formula	space group	system	theory	remark	result
Zr2Ir	I4/mcm	r2SCAN structure	HSE06	the lattice has imaginary phonons at 295 K in one or more functionals	ballistic conductance per unit area across the (001) plane 0.466 ×10¹⁵ S/m²; ballistic conductance per unit area across the (100) plane 0.501 ×10¹⁵ S/m²; ballistic conductance per unit area across the (110) plane 0.492 ×10¹⁵ S/m²; ballistic conductance per unit area across the (101) plane 0.499 ×10¹⁵ S/m²; ballistic conductance per unit area across the (111) plane 0.502 ×10¹⁵ S/m²
dissociative attachment of a free electron to HfI3 (gas phase, products HfI2⁻ and I)	-	-	r2SCAN-D4//ωB97X-D3(BJ)	not checked against measurements; includes a large, rough spin-orbit shift	Eth (thermochemical, 0 K) 2.52 eV
dissociation of adsorbed BH3 into adsorbed BH2 and H on B-precovered Rh(111) (23.8 B atoms per nm²)	-	surface cell area 1.01 nm²	optB88-vdW//rev-vdW-DF2	the same calculation in rev-vdW-DF2 missed its lab check on clean surfaces' barriers; the surface itself rearranges; the layer rearranges into a lower form than its reference; an adsorbed state may be short-lived; the layer has a lower arrangement that the search missed; counts from the reactant's rearranged layer; the top may be too high, as its layer is in a higher form than the reactant's	intrinsic activation energy of the surface step, from the adsorbed reactant 0.45 eV; activation energy of the reverse reaction from the separately adsorbed products 0.38 eV
protolytic cleavage of a ligand from RhCl(CO)2 by HN(CH3)2 yielding Rh(N(CH3)2)(CO)2 and HCl in the gas phase	-	-	ωB97X-D3(BJ)	-	entropy change of the reaction at 298 K and 1 bar -29.0 J/(mol K); ΔZPE of reaction -13.5 kJ mol⁻¹
non-crystalline Ga-Zn oxide of metal composition Ga:Zn = 5:1	-	Ga atom (bonded to 5 O at 1.88 to 2.11 Å), quenched sample no. 1, free of defects	LAK on r2SCAN geometries	such values missed their lab check; a learned potential made the glass	⁷¹Ga QCC (C_Q) -11.0 MHz
otherwise H-terminated 4H-SiC(000-1) with bilayer steps	-	reaction SiCl2(g) → SiCl2* (addition to dangling bonds; the Si atom bridges the two sites) at an atom of a step's edge and the lower terrace's nearest (bare Si and bare C), 2.62 nm² surface cell	RPBE//r2SCAN+rVV10	not checked against measurements	reaction energy from separated reactants to product -2.87 eV
bare β-Ga2O3(010)	-	Si atom (in C3H9Si; bonded to 3 C, and to O of the surface) of the adsorbed product of the step SiMe3(NMe2) → SiMe3* + NMe2*, coverage 0.73 per nm²	PBEsol ΔSCF on r2SCAN+rVV10 geometries	its lab check passed, but had no case like this; the surface is metastable, as it has a lower form; the product may have lower forms	Si 2p3/2 BE (vs. E_vac of the adsorbate-free surface, one-point calibration to experiment) 106.82 eV
the reaction Mo(C2H5)F3* → Mo(C2H5)F2* + F* on Mo(110)	-	-	RPBE//rev-vdW-DF2	the saddle has no imaginary mode on a rigid slab	intrinsic activation energy of the surface step, from the adsorbed reactant 0.36 eV
otherwise adsorbate-free GaN(10-10) surface	-	reaction Al(CH3)2* → AlCH3* + CH3* (decomposition of an adsorbed fragment; the group's CH3 moves to a surface Ga atom that is three or more bonds from its site, and its Al atom bonds to a surface N atom that is two bonds from its site) at two bonded surface atoms (Ga-H and N-Al(CH3)2), 1.32 nm² surface cell	HSE06-D3(BJ)//r2SCAN+rVV10	not checked against measurements	reaction energy ΔE -0.50 eV
cobalt disilicide (CoSi2)	Fm-3m	magnesium-on-silicon substitution, element-rich limits at μi = μi(pure element) or where a vacancy formation energy reaches zero, other compounds neglected	RPBE on r2SCAN geometries	not checked against measurements	defect formation energy of dissolved Mg, Co-rich chemical potentials, bulk Mg reference 0.74 eV; defect formation energy of dissolved Mg, Si-rich chemical potentials, bulk Mg reference 1.36 eV
aqueous-phase deprotonation [In(C4H5O6)(H2O)5]²⁺ → [In(C4H4O6)(H2O)4]⁺ + H⁺ + H2O	-	ligand, in any protonation state: L-tartrate	ωB97M-V/SMD//B3LYP-D4 with 12 explicit outer waters	this method missed its lab check; the method's mean absolute error on like measurements is 1.6 log units	acid dissociation exponent at 25 °C 1.6; ΔG° of reaction at 25 °C 9.4 kJ mol⁻¹
α-cristobalite SiO2(101) with 4.9 single silanols per nm²	-	reaction O-SiMe2(NMe2)* + OH → O-SiMe(NMe2)(OH)* + Me (ligand's substitution by a radical; following O-H* + SiMe2(NMe2)2 → O-SiMe2(NMe2)* + HNMe2; the grafted Si is bonded to one O of the surface), 1.63 nm² cell	ωB97M-V//r2SCAN+rVV10	not checked against measurements	E_rxn (separated products vs. separated reactants) -1.90 eV